Calculated properties

Formula, Case, Theory, Remark, Result
structurally distorted (100)-oriented cubic TaN with a bare surface, "surface Ta atom (bonded to 5 N, and to O of the adsorbate; 0.6 Å below the adsorbate-free surface's top heavy atom; one of 2 alike) beside intact adsorbed acetic acid, coverage = 0.65/nm2", r2SCAN ΔSCF on r2SCAN+rVV10 geometries, "its lab check passed, but had no case like this; the thin slab distorts; the surface is metastable, as it has a lower form; the slab is probably too thin, so it may be 0.4 eV off; its calibration, in a metal, may not carry over; at best metastable, as a reacted form is lower", Ta 4f7/2 core-level binding energy relative to EF (calibrated against one experimental peak) 23.97 eV
the reaction NH* + O* → OH* + N* on Mo/N-terminated β-Mo2N(001), -, harmonic transition-state theory on RPBE//rev-vdW-DF2, "the barrier may be too low, as DFT didn't follow the whole path; a much lower path may exist", "log10 k_fwd (s⁻¹ per site, unit coverages) at 200 °C 0.0; log10 k_fwd (s⁻¹ per site, unit coverages) at 300 °C 2.2; log10 k_fwd (s⁻¹ per site, unit coverages) at 400 °C 3.7; log10 kb (s⁻¹ per site, unit coverages) at 300 °C 4.0"
an adlayer of NH on Sc/Si-terminated ScSi(010) (axes c < a < b), 1.16 nm² cell, RPBE//rev-vdW-DF2, not checked against measurements; lies above a mixture of thinner and denser layers in rev-vdW-DF2, "average formation energy per adsorbed species at 6.9 per square nanometre, relative to NH₃ and H₂ in the gas phase -0.11 eV; average formation energy per adsorbed species at 12.0 per square nanometre, relative to NH₃ and H₂ in the gas phase 0.06 eV"
the gas-phase dissociative ionization e⁻ + CH2NHMe → CH3NHCH + H⁺ + 2 e⁻, parent molecule: methylaminomethyl radical, ωB97M-V//ωB97X-D3(BJ), not checked against measurements, thermochemical onset at 0 K 16.41 eV
amorphous In-Ga mixed oxide with a molar In-to-Ga ratio of 1:1, "In atom (bonded to 5 O; 2.65 Å from the defect) at an O vacancy holding two H (charge 0; as two H on metals; the missing O was bonded to 1 In and 2 Ga; nearest metals Ga at 1.9 Å, Ga at 2.0 Å, In at 2.2 Å, In at 3.5 Å and Ga at 3.7 Å)", HSE06 on r2SCAN geometries, "such values missed their lab check, which had only other elements; a learned potential made the glass; the sign means little, as η is near 1", ¹¹⁵In quadrupolar coupling constant C_Q 310 MHz
amorphous Ga-Zn oxide (Ga:Zn = 5:1), "O atom (neighbours Ga at 1.81 Å (which has 4 O), Zn at 1.90 Å (4 O), Zn at 1.97 Å (5 O); 2.46 Å from the defect) at an O vacancy holding two H (charge +1; as unbonded H and H on metal; the missing O was bonded to 3 Ga; nearest metals Ga at 1.7 Å, Ga at 2.1 Å, Ga at 2.5 Å, Ga at 3.0 Å and Ga at 3.4 Å)", HSE06 on r2SCAN geometries, a learned potential made the glass; this form is never the stable one in HSE06, s-projected atomic spin population (PAW sphere) 0.003 electrons; p-orbital spin population in the atom's PAW sphere 0.046 electrons
a-InGaZnO (In:Ga:Zn = 2:1:2), "O atom (bonded to 2 In and 2 Zn; 3.14 Å from the defect) at interstitial H (charge +1; as a hydroxyl; nearest metals Ga at 2.4 Å, In at 2.4 Å, In at 2.7 Å, Zn at 2.8 Å and Zn at 3.0 Å)", HSE06 on r2SCAN geometries, such values missed their lab check; a learned potential made the glass, C_Q(¹⁷O) 3.67 MHz
"(0001)-oriented α-Al₂O₃ with a hydroxylated surface, 15.3 bridge-bonded OH per nm²", "reaction O-H* + O-Zr(NMe2)3* → (O)2Zr(NMe2)2* + HNMe2 (later ligand exchange; following O-H* + Zr(NMe2)4 → O-Zr(NMe2)3* + HNMe2; the grafted Zr is bonded to one O and two OH of the surface), 1.37 nm² supercell", rev-vdW-DF2//r2SCAN+rVV10, not checked against measurements, "reaction energy to the separated products 0.63 eV; ΔE_rxn (separated products, best site found) 0.16 eV; ΔE_rxn (adsorbed products, before desorption) -0.17 eV; desorption energy E_des (gaseous product) 0.80 eV"
reaction cod* + O* → cyclo[CCH2CH2CHCHCH2CH2CH]* + OH* on Ru(0001), "cod: 1,5-cyclooctadiene", harmonic transition-state theory on optB88-vdW//rev-vdW-DF2, the same calculation in rev-vdW-DF2 missed its lab check on barriers, "log10 k_fwd (s⁻¹ per site, unit coverages) at 200 °C 0.7; log10 k_fwd (s⁻¹ per site, unit coverages) at 300 °C 2.9; log10 k_fwd (s⁻¹ per site, unit coverages) at 400 °C 4.5; log10 kb (s⁻¹ per site, unit coverages) at 300 °C 5.1"
Ga at the coincidence-site interface formed by joining Cu(111) to Ru(0001), "A = 0.72 nm² per solute, coincidence lattice of 13:12 surface meshes, azimuthal rotation 16.1°, Ru strained by -2.7% and -2.7%", r2SCAN, "not checked against measurements; an idealized interface, with no sites tried inside the Ru; the conductor would break within itself first", "ΔE_seg (free surface) for a solute moving from a bulk Cu substitutional site onto the Cu fracture surface, negative if bound -0.48 eV"
"hydroxylated ZrO₂(-111) in the monoclinic phase, with 4.5 bridging OH/nm²", "reaction Ru(tmm)(CO)3 → Ru(tmm)(CO)2* + CO (Ru(tmm)(CO)3 = tricarbonyl(trimethylenemethane)ruthenium) at a full inhibitor layer of trimethoxy(propyl)silane (bound by Si(nPr)(OMe)3 + H* → SiC5H13O2* + CH4O; 2.3 per nm²), A = 1.33 nm², P = 10 Pa", transition-state theory on optB88-vdW//r2SCAN+rVV10, "not checked against measurements; from a constrained structure, not a true saddle; the final products' energy is unknown; with estimated vibrations", "log10 of the net turnover frequency in s⁻¹ at 150 °C, neglecting competing reactions -60.0; log10 of the net turnover frequency in s⁻¹ at 250 °C, neglecting competing reactions -48.7; log10 of the net turnover frequency in s⁻¹ at 350 °C, neglecting competing reactions -41.0"
amorphous InGaZnO4, "Zn atom (bonded to 5 O; 3.04 Å from the defect) at interstitial H (charge -1; as H on metal; nearest metals Ga at 1.6 Å, Zn at 1.7 Å, In at 2.9 Å, Zn at 3.0 Å and Zn at 3.5 Å)", LAK on r2SCAN geometries, such values missed their lab check; a learned potential made the glass; usually not the lowest form at this charge; includes a lasting rearrangement of the glass, ⁶⁷Zn quadrupole coupling C_Q (eQV_zz/h) 20.5 MHz